DFT results

L11 PtCu, +2% strain along [0001], no Poisson relaxation by DFT-PBE -> density of states within about 0.2 eV of the Fermi level 0.438 states/eV per atom, mean Fermi velocity 7.439 10⁵ m/s, energy relative to the unstrained cell 5.301 meV/atom, uniaxial stress, positive in tension 5.861 GPa
Cd₃In₂GeO₈ (space group Cm, #8), -2% [100] uniaxial strain by MACE-MPA-0 (machine-learned potential) -> energy relative to the unstrained cell 2.464 meV/atom, uniaxial stress, positive in tension -2.756 GPa